DFT results

Task: estimate the r²SCAN result for polar Pca2₁ orthorhombic HfO2 ((001)-oriented layer strained biaxially by -2%, whole-crystal polarization flip in which oxygen goes through the planes of metal atoms, by way of Pbcm) (remark: not checked against measurements).
Answer: ΔEsw (switching barrier) 173.9 meV per formula unit and ½ΔP on switching, c-axis component 67.8 μC/cm²

Task: estimate the r²SCAN result for wurtzite GaN containing 25 at.% lanthanum relative to total cations (zero pressure, single Ga36La12N48 SQS realization, uniform (no nucleation or domain walls) switching through the layered hexagonal structure) (remark: not checked against measurements).
Answer: ΔEsw (switching barrier) 366.8 meV per formula unit, ΔE(reversed − initial), same dopant site occupancy 14.8 meV per formula unit and ½ΔP on switching, c-axis component 113.2 μC/cm²